First-principles data

Compound, Symmetry, Theory, Hole effective mass along the a axis [m_0], "b-axis hole mass m_h,b [m_0]"
C12H13NO3S, "P2_1, no. 4", r2SCAN+rVV10, 9.5, 31